DFT results

Formula & Symmetry & Method & Computed band gap [eV] \\
\hline
rhombohedral Ba2PdCu & R3m, rhombohedral & TPSS & 0.00 \\